Calculated properties

Calculations on gray As (space group #166) (2 GPa, relaxed from C2/m) with PBE+rVV10L (remark: doubtful: it includes the strain energy of another functional's geometry) yield a relative enthalpy ΔH vs. the Cmce polymorph of -49.12 meV atom⁻¹.